Sc-Sn compound Sc5Sn3 (space group P63/mcm) by WC => calculated band gap 0.00 eV
CuIn4ScO8 (space group F-43m) by MACE-MPA-0 (machine-learned potential) => bulk modulus 121 GPa
Cd-Hf-Pd compound CdHfPd2 (space group Fm-3m) by hybrid DFT (HSE06) => formation energy -0.72 eV per atom
SrY3Mg4 (space group P4/mmm), on the lattice of SrCa3Mg4 by DFT-PBEsol => density of states within about 0.2 eV of the Fermi level 1.239 states/eV per atom, shear modulus (Hill average) 16.02 GPa, Young's modulus (Hill average) 39.55 GPa, elastic constant C11 56.84 GPa, elastic constant C12 -2.48 GPa, elastic constant C13 19.93 GPa
RbAuS2 (rubidium gold sulfide) (space group Cmcm) by hybrid DFT (HSE06) => lattice constant a 5.756 Å, lattice constant b 13.96 Å, lattice constant c 6.983 Å, density 4.104 g/cm³, mean distance to the nearest neighbour 2.615 Å
Pt2S2Se4Ti (space group P-3m1) by GFN1-xTB (tight binding) (remark: doubtful: it relaxed to a cell whose proportions differ from the given one's by over 8%) => volume 18.0 Å³ per atom
Br5ClGeRb2 (space group I4mm), (001) in-plane biaxial strain of +0.8% by hybrid DFT (HSE06) (remark: doubtful) => hole mass (harmonic mean over directions) 1.281 m_e
Zr-Au-Sn compound ZrAuSn (space group Pnma) by DFT (r2SCAN) => density of states within about 0.4 eV of the Fermi level 0.417 states/eV per atom
Cr-Pt-Sn compound CrPt6Sn (space group P4/mmm) by DFT (r2SCAN) => formation energy -0.34 eV per atom
AgGaOS (space group P21/c) by DFT (r2SCAN) => onset of strong absorption (10 per μm) 3.223 eV, reflectance at 589 nm 18.41 %, refractive index at 589 nm 2.490, extinction coefficient at 589 nm 0.162, refractive index at 193 nm 2.094, extinction coefficient at 193 nm 1.644
Li-Nb-Ir-Al compound LiNbIrAl (space group P4/nmm) by HISS (remark: doubtful: it includes the strain energy of another functional's geometry) => energy relative to the F-43m order 233.8 meV/atom
Ni-Cu compound NiCu6 (space group C2/m) by hybrid DFT (HSE06) => volume 11.7 Å³ per atom
C5H10N10O2 (space group P-1), under 2 GPa by HSE06+D3 => calculated band gap 4.57 eV
CS14 (space group R-3m) by RS-DDH => calculated smallest direct gap 4.659 eV
CaO2 (space group C2/c) by evGW0@r2SCAN => calculated smallest direct gap 7.026 eV
CoBiO (cobalt bismuth oxide) (space group R-3m) by GAM (remark: doubtful: it includes the strain energy of another functional's geometry) => formation energy -0.17 eV per atom